Computed values

Compound  System  Method  Remark  Stable charge state at the VBM of 4H-SiC [e]  q at EF = E_CBM (4H-SiC) [e]
N on Si's site near the interface of SiO2 on the polar faces of 4H-SiC  0.6 Å into the 4H-SiC from interface 2, the C face, (000-1), of 4H-SiC against SiO2, at a site bonded to 4 C  TASK  one site in one model; shallow levels aren't counted; includes a wider rearrangement of the stack  1  -1